PBE gives trigonal MgZnTe2 (11-20) (P3m1, trigonal) (8.8 Å thick) an ionisation energy of 5.57 eV. PBE+D3(BJ) predicts that a two-dimensional crystal of monoclinic BiSbSeTe2 (P21/m, monoclinic) (2-layer) has an electron effective mass of 0.09 m0. PBE predicts that an arsenic substitutional on germanium (site 7 of 11) in triclinic Ge11Si (P1, triclinic) (substitution level 1/22) (remark: doubtful) has a substitution energy of 0.15 eV. WC gives tetragonal PVO4 (100) (I-4, tetragonal) (5.2 Å thick) a magnetization M of 0.33 μ_B/atom. rev-vdW-DF2 gives Al substituting for Ge in GeSb2Te4 (R3m) (1 in 4) a substitution energy of -0.26 eV. PET-OMat-S (machine-learned potential) gives hexagonal RhCo (P-6m2, hexagonal) a K_0 of 140 GPa. MACE-MPA-0 (machine-learned potential) gives hexagonal Mg2Zr3O8 (P63mc, hexagonal) a ΔH_f of -3.20 eV per atom. PBEsol predicts that a magnesium substitutional on bismuth in a sheet of Bi2Sb2S3Te3 (substitution level 1/4) (remark: doubtful) has a vacuum work function of 5.37 eV. r²SCAN predicts that neutral antisite tellurium on the mercury sublattice (site 2 of 2) in monoclinic Cd3Hg3Se2STe3 (Cm, monoclinic) (relative to the pure elements, supercell of 36 atoms) (remark: doubtful: it includes the strain energy of another functional's geometry) has an E_form of 1.86 eV. When SnS2 (P-3m1) is measured, the electron affinity is 4.16 eV (single crystal, 300 K, slight surface contamination, possible band bending, XPS and IPES). PBE gives tetragonal SnS2 (110) (I-42d, tetragonal) (12.2 Å thick) an electron affinity of 4.96 eV. r²SCAN predicts that a sulfur substitutional on tellurium in trigonal HfZrSe3Te (P3m1, trigonal) (substitution level 1/4) (remark: doubtful: it includes the strain energy of another functional's geometry) has a substitution energy of -1.28 eV. PET-MAD-S 1.6+D3(BJ) (machine-learned potential) predicts that monoclinic Rb4PdPtC4 (C2/m, monoclinic) has a volume per atom of 25.4 Å^3/atom. PBE+D3 predicts that the (110) surface of ZnCl2 (I-42d) (5.8 Å film) has an electron affinity of 2.97 eV. PBEsol predicts that rhombohedral Pb4GeSeTe4 (11-20) (R3m, rhombohedral) (6.6 Å thick) has a γ_surf of 0.44 J/m2. EAM (force field) gives tetragonal Ag2CuAl (I-4m2, tetragonal) a lowest ω_opt(Γ) (< 0 if imaginary) of 127.7 cm⁻¹. PBE predicts that C49 TiSi2 (Cmcm, orthorhombic) has an electronic density of states near the Fermi level (within about 0.4 eV) of 0.296 states/eV per atom. Measurements on GaPO4 (P3121) find a formation enthalpy of -1413 kJ/mol (trigonal). LDA gives α-GaPO4 (P3121) a ΔH_f of -2.46 eV per atom. PBEsol predicts that hexagonal WMo3N4 (P-6m2, hexagonal) has a ΔH_f of -0.60 eV per atom. MACE-MPA-0+D3(BJ) (machine-learned potential) gives orthorhombic RbKS3 (Cmc21, orthorhombic) a ΔH_f of -0.96 eV per atom. PBE gives the (10-10) surface of δ-AuSn (P63/mmc) (15.0 Å film) (remark: doubtful: it includes the strain energy of another functional's geometry) a γ_surf of 0.53 J/m2. WC gives rhombohedral InGaBi2 (11-20) (R-3m, rhombohedral) (4.3 Å thick) a vacuum work function of 4.25 eV. PBEsol predicts that a neutral Cu interstitial in Li16Nb2N8O (R-3) (27-atom cell, from the pure elements) (remark: doubtful: it includes the strain energy of another functional's geometry) has an E_form of 3.59 eV. PBEsol predicts that a slab model of the (11-20) surface of In2PSb (~9 Å thick ({110} of the parent cubic lattice), outermost Sb replaced by Bi) has an ionisation energy of 4.62 eV. PBEsol predicts that orthorhombic WTiSi2 (100) (Imm2, orthorhombic) (7.7 Å thick) has an electronic density of states near the Fermi level (within about 0.2 eV) of 0.550 states/eV per atom. PBE predicts that InP3 (R-3m) has an electronic density of states near the Fermi level (within about 0.4 eV) of 0.140 states/eV per atom. PBE gives monoclinic BaNi2As2 (C2/m, monoclinic) a volume per atom of 20.5 Å^3/atom. PBE gives a slab model of the (010) surface of RhSi (approx. thickness 9 Å, Ir instead of the outermost Rh) a vacuum work function of 4.71 eV. PBEsol+D3 predicts that the (010) surface of In4GaAs2Sb3 (Cm) (8.9 Å film) has a calculated smallest direct gap of 0.920 eV. HSEsol gives a two-dimensional crystal of trigonal CeOS (P3m1, trigonal) (2-layer) a calculated band gap of 0.00 eV. LDA predicts that a selenium substitutional on iodine in hexagonal MoPI (P63mc, hexagonal) (substitution level 1/8) has an electronic density of states near the Fermi level (within about 0.4 eV) of 0.300 states/eV per atom. LDA gives a two-dimensional crystal of β-InSe (P63/mmc, hexagonal) (1L nanosheet) a ΔH_f of -0.44 eV per atom. PET-OMat-S+D3(BJ) (machine-learned potential) gives orthorhombic InGaAlSb3 (Imm2, orthorhombic) a volume per atom of 30.9 Å^3/atom.